DFT results

β-silicon nitride, Ti substituting for Si (TiSi), charge -2, spin 1, about Cs symmetry, nucleus: Si with 4 N at 1.65 to 1.77 Å, 2.82 Å from the atom with the most spin; DD-PBE0 on HSE06 geometries (remark: the isotropic part lacks core polarization); isotropic ²⁹Si hyperfine coupling a: -8.29 MHz; axial ²⁹Si hyperfine coupling b (A∥ = a + 2b): -0.54 MHz
zincblende SiGe [F4̄3m], germanium–silicon divacancy (VGe–VSi), an ordered alloy, charge -3, spin 1/2, about C1 symmetry, nucleus: Si with 3 Ge at 2.41 to 2.51 Å, 4.28 Å from the atom with the most spin; PBEsol on HSE06 geometries (remark: sensitive to the k-mesh; rough, as it's sensitive to the k-mesh; the isotropic part lacks core polarization); isotropic ²⁹Si hyperfine coupling a: -55.3 MHz; axial ²⁹Si hyperfine coupling b (A∥ = a + 2b): -5.25 MHz
diamond cubic silicon, Tc interstitial (Tcᵢ), charge 0, spin 1/2, about D2d symmetry, nucleus: Si with 4 Si at 2.36 Å, 6.08 Å from the atom with the most spin, mean of 8 alike; DD-PBE0 on HSE06 geometries (remark: sensitive to the k-mesh; the isotropic part lacks core polarization); isotropic ²⁹Si hyperfine coupling a: -4.68 MHz; axial ²⁹Si hyperfine coupling b (A∥ = a + 2b): -0.60 MHz
4H-SiC [P63mc], interstitial H, 4H polytype, charge 0, spin 1/2, about C3v symmetry, nucleus: Si with 4 C at 1.88 to 1.89 Å, 3.95 Å from the atom with the most spin, mean of 3 alike; PBEsol on HSE06 geometries (remark: this charge is never the stable one; the isotropic part lacks core polarization); isotropic ²⁹Si hyperfine coupling a: -30.4 MHz; axial ²⁹Si hyperfine coupling b (A∥ = a + 2b): -3.29 MHz
sinoite (disilicon dinitride oxide), Zn substituting for Si (ZnSi), charge +1, spin 3/2, about C1 symmetry, nucleus: Si with 1 O at 1.61 Å and 3 N at 1.70 to 1.75 Å, 3.36 Å from the atom with the most spin, mean of 3 alike; r2SCAN on HSE06 geometries (remark: not fully relaxed; the isotropic part lacks core polarization); isotropic ²⁹Si hyperfine coupling a: 9.21 MHz; axial ²⁹Si hyperfine coupling b (A∥ = a + 2b): 0.12 MHz
bixbyite indium(III) oxide [Ia3̄], Si–O defect pair (Si(In)–Oᵢ), charge 0, spin 1/2, on the In site with 6 O at a mean 2.19 Å, about C1 symmetry, nucleus: Si with 4 O at 1.62 to 1.68 Å, part of the defect, 3.49 Å from the atom with the most spin; PBEsol on HSE06 geometries (remark: this charge is never the stable one; the isotropic part lacks core polarization); isotropic ²⁹Si hyperfine coupling a: -9.23 MHz; axial ²⁹Si hyperfine coupling b (A∥ = a + 2b): -3.74 MHz
α-quartz silica [P3₂21], Sn–F defect pair (Sn(Si)–Fᵢ), charge 0, spin 1/2, about C1 symmetry, nucleus: Si with 4 O at 1.59 to 1.68 Å, 1.68 Å from the atom with the most spin; HSE06 hybrid DFT (remark: HSE06, which gave the structure, may spread the hole too far; the isotropic part lacks core polarization); isotropic ²⁹Si hyperfine coupling a: 23.9 MHz; axial ²⁹Si hyperfine coupling b (A∥ = a + 2b): -0.63 MHz